| Crystal | Symmetry | System | Method | Remark | E_surf [J/m²] |
|---|---|---|---|---|---|
| CdTeSe | P213 | (100) surface | r2SCAN | - | 0.22 |
| Tl2PbBi2 | #107 | (110) slab | r2SCAN+rVV10 | perhaps lowered by a distortion | 0.40 |
| Sc3SbTe2 | #71 | (010) slab | r2SCAN+rVV10 | - | 0.59 |
| Bi2Sb | I4/mmm | (101) surface | r2SCAN+rVV10 | - | 0.45 |
| Au2Al3 | #164 | (12-32) slab | r2SCAN+rVV10 | - | 1.15 |
| Ga2O2NCl5 | #2 | (010) slab | r2SCAN+rVV10 | - | 0.08 |
| Hf2B2C | P63/mmc | (20-21) surface | r2SCAN | - | 3.22 |
| Li2MgGa | #129 | (101) slab | r2SCAN | - | 0.79 |